HgBa2CuO4 (P4/mmm): calculated and measured properties

Lattice constant c
- calculated, r²SCAN: 9.658 Å
- calculated, PBEsol: 9.625 Å
- calculated, LDA: 9.415 Å
- measured: 9.51 Å (Hg-1201)

Lattice constant a
- calculated, LDA: 3.802 Å
- calculated, r²SCAN: 3.886 Å
- calculated, PBEsol: 3.871 Å
- measured: 3.883 Å (oxygen content 4+δ)
- measured: 3.87 Å (tetragonal Hg-1201)
- measured: 3.883 Å (Hg-1201)